## gas-phase dissociation Et2S → CH3CH2SCH2 + CH3, parent molecule: diethyl sulfide
ωB97M-V//ωB97X-D3(BJ) results
remark: not checked against measurements
bond dissociation energy at 0 K: 3.45 eV